First-principles data

WSi2, step along [001] on the (110) surface, C11b structure, unreconstructed, one layer high, from the vicinal (320) surface with terraces 11.3 Å wide
functional: LDA on rescaled PBEsol geometries
remark: such dipoles came out smaller than the few measured ones
step dipole moment per period (positive if it lowers the work function): -0.387 D

amorphous ternary oxide containing indium and gallium in a mole ratio of 1 to 2, mean spectrum of 64 random O atoms, defect-free, 1 eV broadening, energy scale calibrated to ZnO's measured peak
functional: r²SCAN with half a core hole
remark: not checked against measurements; a learned potential made the glass
peak cross-section of the O K-edge absorption (the only peak): 0.93 Mb

wurtzite ZnO, N<sub>O</sub>–Li<sub>i</sub> pair, in its lowest form at each charge
functional: HSE06 hybrid DFT
remark: not checked against measurements
change in formation energy at a hydrostatic volume change of -1.5% (charge +1, Fermi level at the valence band top): 100 meV
change in formation energy at a hydrostatic volume change of +1.5% (charge +1, Fermi level at the valence band top): -103 meV
change in formation energy at -2% biaxial strain in the (001) plane (charge +1, Fermi level at the valence band top): 148 meV
change in formation energy at +2% biaxial strain in the (001) plane (charge +1, Fermi level at the valence band top): -232 meV
change in formation energy at -1% strain under uniaxial stress along [100] in the most favourable orientation (charge +1, Fermi level at the valence band top): 48 meV
change in formation energy at +1% strain under uniaxial stress along [100] in the most favourable orientation (charge +1, Fermi level at the valence band top): -18 meV

reconstructed F-terminated amorphous Al<sub>2</sub>O<sub>3</sub>, one impact of a neutral 50 eV Ar atom, incident along the normal, on a line that passes 0.41 Å from Al 1.6 Å below the top and 1.94 Å from O 0.8 Å below the top, slab at 0 K, depths below the host's highest atom, negative above it
functional: r²SCAN molecular dynamics
remark: one trajectory, not a mean; a learned potential made the glass
kinetic energy of the slab (at 355 fs): 10.46 eV
kinetic energy of the slab (at 521.1 fs): 6.74 eV

gaseous Ni(tmeda)F2, tmeda: tetramethylethylenediamine
functional: ωB97X-D3(BJ)
dipole moment: 6.29 D

anti-aligned bilayer MgI<sub>2</sub> under interlayer sliding (initial stacking AbC AcB, final stacking AbC BaC), sites lettered from the bottom, anions in capitals
functional: HSE06-D3(BJ) on r²SCAN+rVV10 geometries
remark: not checked against measurements
change in the electrostatic potential step (vacuum above minus below): -9.3 mV
switchable 2D polarization (half the magnitude of the change in the vertical dipole per area): 0.041 pC/m

amorphous ternary oxide containing gallium and zinc in a mole ratio of 2 to 1, O atom (bonded to 2 Ga; 3.75 Å from the defect) at an O vacancy (charge 0; the missing O was bonded to 2 Ga and 1 Zn; nearest metals Ga at 1.4 Å, Ga at 1.7 Å, Zn at 2.3 Å, Ga at 3.1 Å and Ga at 3.1 Å)
functional: HSE06 on r²SCAN geometries
remark: such values missed their lab check; a learned potential made the glass
quadrupole coupling C_Q of ¹⁷O: -5.78 MHz

Ti_W defect in freestanding single-layer 2H-WSe<sub>2</sub> at +2% biaxial strain
functional: rev-vdW-DF2
remark: such values missed their lab check
transition level above valence band (+1/0): -0.19 eV
transition level below conduction band (+1/0): 1.56 eV
transition level relative to the vacuum level (+1/0): -5.59 eV
transition level above valence band (0/-1): 0.55 eV
transition level below conduction band (0/-1): 0.81 eV
transition level relative to the vacuum level (0/-1): -4.85 eV

amorphous ternary oxide containing gallium and zinc in a mole ratio of 1 to 1, O atom (bonded to 2 Ga and 1 Zn; 2.93 Å from the defect) at an O vacancy holding one H (charge +1; as H on metal; the missing O was bonded to 1 Ga and 3 Zn; nearest metals Zn at 2.0 Å, Zn at 2.0 Å, Ga at 2.1 Å, Zn at 2.1 Å and Ga at 3.2 Å)
functional: HSE06 on r²SCAN geometries
remark: such values missed their lab check; a learned potential made the glass
quadrupole coupling C_Q of ¹⁷O: 4.71 MHz

wurtzite GaN (P63mc), interstitial Au, charge +2, spin 1/2, about Cs symmetry, nucleus: Ga with 4 N at 1.90 to 2.01 Å and 1 Ga at 2.73 Å, 5.69 Å from the atom with the most spin
functional: PBEsol on HSE06 geometries
remark: the sign means little, as η is near 1
quadrupole coupling eQVzz/h of ⁶⁹Ga: -30.0 MHz

reaction CoCp2(g) + 1/3 (CH3)2NNH2(g) → Co(s) + 2 CpH(g) + 2/3 HCN(g)
functional: optB88-vdW//rev-vdW-DF2
remark: this method missed its lab check, putting depositions too far uphill
electronic reaction energy: 0.54 eV
reaction free energy with each gas at 1 bar (200 °C): -0.58 eV
reaction free energy with each gas at 1 bar (300 °C): -0.79 eV
reaction free energy with each gas at 1 bar (400 °C): -0.99 eV

zinc-blende SeZn (F4̄3m, #216), potassium-on-zinc substitution
functional: r2SCAN meta-GGA
unpaired electrons (charge +1): 0.0
unpaired electrons (charge 0): 1
unpaired electrons (charge -1): 0.0